Computed values

| compound | case | functional | remark | excess energy over a mechanical mixture of 0.5 perovskite SrTiO₃ and 0.5 perovskite SrZrO₃ [meV per formula unit] |
|---|---|---|---|---|
| (110)-oriented SrTiO₃/SrZrO₃ perovskite superlattice | 1/1 cation-layer stacking, stress-free | LDA | not checked against measurements | 110.4 |